Calculated properties

Crystal	Symmetry	Case	Method	Result
TiNbAl6	C2/m	-3.6% biaxial strain in the (100) plane	PET-MAD-S 1.6 (machine-learned potential)	energy difference ΔE with respect to the unstrained lattice 36.83 meV atom⁻¹; average in-plane stress (tensile positive) -11.54 GPa
HfZr2TiO8	Pm, monoclinic	+3% biaxial strain in the (001) plane	SevenNet-l3i5+D3(BJ) (machine-learned potential)	energy difference ΔE with respect to the unstrained lattice 10.15 meV atom⁻¹; average in-plane stress (tensile positive) 2.724 GPa
wurtzite zinc telluride	P6_3mc, hexagonal	-1.5% biaxial strain in the (0001) plane	r2SCAN	energy difference ΔE with respect to the unstrained lattice 4.591 meV atom⁻¹; average in-plane stress (tensile positive) -1.741 GPa
SnGe3Te4	Cm	-0.5% biaxial strain in the (001) plane	PBEsol	energy difference ΔE with respect to the unstrained lattice 0.331 meV atom⁻¹; average in-plane stress (tensile positive) -0.344 GPa
monoclinic RhBi2	-	+3% biaxial strain in the (001) plane, other dimensions held	SevenNet-0 (machine-learned potential)	energy difference ΔE with respect to the unstrained lattice 26.36 meV atom⁻¹; average in-plane stress (tensile positive) 5.128 GPa
scandium tantalate	Cmc2_1, orthorhombic	-1.2% uniaxial strain along [100]	r2SCAN	energy difference ΔE with respect to the unstrained lattice 1.120 meV atom⁻¹; tension-positive uniaxial stress -2.233 GPa
ScN	P63/mmc	+0.75% biaxial strain in the (0001) plane	PET-OMat-S (machine-learned potential)	energy difference ΔE with respect to the unstrained lattice 1.495 meV atom⁻¹; average in-plane stress (tensile positive) 2.320 GPa
vacancy-ordered double perovskite potassium hexabromostannate	Fm-3m, cubic	-1% biaxial strain in the (110) plane	PET-MAD-S 1.6 (machine-learned potential)	energy difference ΔE with respect to the unstrained lattice 0.616 meV atom⁻¹; average in-plane stress (tensile positive) -0.306 GPa
K2BaSi4	Ima2, orthorhombic	+1.5% biaxial strain in the (001) plane	PBE	energy difference ΔE with respect to the unstrained lattice 1.368 meV atom⁻¹; average in-plane stress (tensile positive) 0.461 GPa
In3GaAs4	R3m, rhombohedral	+2.4% uniaxial strain along [0001]	rev-vdW-DF2	energy difference ΔE with respect to the unstrained lattice 4.135 meV atom⁻¹; tension-positive uniaxial stress 2.026 GPa
Pb5SeTe4	R-3m	-3% uniaxial strain along [11-20]	PBEsol	energy difference ΔE with respect to the unstrained lattice 4.668 meV atom⁻¹; tension-positive uniaxial stress -1.524 GPa
Mg2CdZnO4	Pm	+2% biaxial strain in the (001) plane	PBEsol	energy difference ΔE with respect to the unstrained lattice 4.615 meV atom⁻¹; average in-plane stress (tensile positive) 3.025 GPa
indium nitride	-	-1.5% biaxial strain in the (11-20) plane	PW91	energy difference ΔE with respect to the unstrained lattice 4.703 meV atom⁻¹; average in-plane stress (tensile positive) -3.071 GPa
stishovite (silica)	P4_2/mnm, tetragonal	+2.25% shear strain between [110] and [001]	PET-OMat-S (machine-learned potential)	energy difference ΔE with respect to the unstrained lattice 2.924 meV atom⁻¹; shearing stress 5.159 GPa
BaSrZr2O6	Amm2, orthorhombic	-1% biaxial strain in the (001) plane	LDA	energy difference ΔE with respect to the unstrained lattice 2.973 meV atom⁻¹; average in-plane stress (tensile positive) -3.299 GPa
4H-SiC	P63mc	-0.8% uniaxial strain along [0001]	GFN1-xTB (tight binding)	energy difference ΔE with respect to the unstrained lattice 0.981 meV atom⁻¹; tension-positive uniaxial stress -3.458 GPa
Ca3Hg2	P4/mbm	+1.5% biaxial strain in the (110) plane, other dimensions held	CHGNet 0.3.0 (machine-learned potential)	energy difference ΔE with respect to the unstrained lattice 2.557 meV atom⁻¹; average in-plane stress (tensile positive) 0.797 GPa
TaRuRhCo	Pmmm, orthorhombic	+3% uniaxial strain along [010], other dimensions held	PET-OMat-S (machine-learned potential)	energy difference ΔE with respect to the unstrained lattice 12.24 meV atom⁻¹; tension-positive uniaxial stress 9.090 GPa
BaSbCl	Cc, monoclinic	+1% uniaxial strain along [010]	PBEsol	energy difference ΔE with respect to the unstrained lattice 0.030 meV atom⁻¹; tension-positive uniaxial stress 0.064 GPa
PtPdSnSi	Pmc2_1, orthorhombic	-0.5% biaxial strain in the (010) plane	PET-OMat-S (machine-learned potential)	energy difference ΔE with respect to the unstrained lattice 0.460 meV atom⁻¹; average in-plane stress (tensile positive) -0.797 GPa
CdZn4S4Se	R3m	+2.25% shear strain between [1-100] and [0001]	Stillinger-Weber (force field)	energy difference ΔE with respect to the unstrained lattice 0.901 meV atom⁻¹; shearing stress 0.603 GPa
SnSi9	R3m, rhombohedral	+1.5% shear strain between [11-20] and [0001]	PET-MAD-S 1.6 (machine-learned potential)	energy difference ΔE with respect to the unstrained lattice 0.710 meV atom⁻¹; shearing stress 0.658 GPa
NbW2MoSe8	Pmm2	+0.75% biaxial strain in the (010) plane	GFN1-xTB (tight binding)	energy difference ΔE with respect to the unstrained lattice 1.160 meV atom⁻¹; average in-plane stress (tensile positive) 1.198 GPa
Sn3GeSi2N8	Pm, monoclinic	+1.5% biaxial strain in the (100) plane, other dimensions held	PET-OMAD-S+D3(BJ) (machine-learned potential)	energy difference ΔE with respect to the unstrained lattice 6.116 meV atom⁻¹; average in-plane stress (tensile positive) 4.818 GPa